Simulation summary

- N-covered Mo(100) at a coverage of 15.2 N atoms/nm², starting from the clean surface, surface area of 0.79 nm² per cell: r2SCAN+rVV10 (remark: a rebuilt layer, which a real surface needn't reach; from a provisional projection; r2SCAN+rVV10's magnetism here may be an artefact) initial-state average ICOHP of the back bonds to Mo left unbroken, for surface Mo that gains 4 added N neighbors -2.11 eV, avg. ICOHP (Mo–Mo back bonds, intact), after modification, surface Mo bound to 4 added N -1.11 eV